When the (110) surface of HfSiO4 in I41/amd (4.6 Å film) is calculated with HSE06@PBE, the theoretical direct band gap is 5.791 eV.
When GaInSSe in R3m is calculated with PBE0@PBE, the theoretical direct band gap is 1.614 eV.